* orthorhombic Cu₃PS₄ (space group Pmn2₁, orthorhombic): the study of doping limits (r2SCAN, against HSE06's band edges) n-type doping limit below the conduction band minimum 1.07 eV, p-type pinning level E_pin − E_VBM -1.14 eV, doping limit (lesser of n-type and p-type) -1.14 eV
* cubic CaBr₂(211) slab (space group Pa3̄, cubic): r2SCAN+rVV10 surface energy 0.38 J/m2
* tetragonal TaPd₁₂Al₃(112) slab (space group P4/mmm, tetragonal): DFT-r2SCAN surface energy 1.80 J/m2
* VNi3 (space group P63/mmc): DFT-r2SCAN shear modulus G 105 GPa, Young's modulus (Y) 275 GPa
* zircon-type ScVO₄ (space group I4₁/amd, tetragonal), ion: H, by: interstitial, directions: 1: r2SCAN (on a learned potential's structures, which DFT didn't relax again where its forces were small, with any size correction from that potential's own relaxations) interstitial H migration barrier along the lowest-energy path 0.42 eV
* hexagonal Hf₄Ta₂Sn₃C₄ (space group P6₃/mmc, hexagonal): DFT-r2SCAN heat of formation -0.70 eV atom⁻¹
* Hf2Ti9SbO24 (space group P2): DFT-HSE06 computed electronic band gap 1.79 eV
* orthorhombic LiEuAs(102) slab (space group Pnma, orthorhombic): DFT-r2SCAN (remark: on (102), N next to Eu and Li, H to As and Eu) r2SCAN NH₃(g) dissociative chemisorption barrier 0.04 eV, r2SCAN E_act for NH₃_ads dissociation 0.87 eV, r2SCAN TS energy for NH₃ dissociation relative to the gas-phase molecule and clean surface 0.04 eV